Computed values

[HISS] an O vacancy near the interface of SiO2 on 4H-SiC(1-100), 3.1 Å into the amorphous SiO2 from interface 1, at a site bonded to 2 Si (remark: one site in one model; shallow levels aren't counted): charge state stable throughout the bandgap of 4H-SiC = 0.00 e